- reaction Ta(N(CH3)2)3(NH)* → Ta(N(CH3)2)3* + NH* on N-terminated ε-TaN(10-11): rev-vdW-DF2 (remark: the saddle has no imaginary mode on a rigid slab) Ta-N distance in the transition state (breaking bond) 3.30 Å, net Bader charge on the adsorbate in the transition state -0.70 e, zero-point correction to the forward barrier -0.02 eV